{"formula": "CuC2NH2Br", "sg": "P-1, triclinic", "case": "2D slab, 2 layers", "xc": "PET-OMAD-S+D3(BJ) (machine-learned potential)", "cleavage energy [J/m2]": 0.4}
{"formula": "Pt1 Se6 Sn1 Ti1", "sg": "P312, trigonal", "case": "2D slab, 2 layers", "xc": "rVV10", "cleavage energy [J/m2]": 0.4}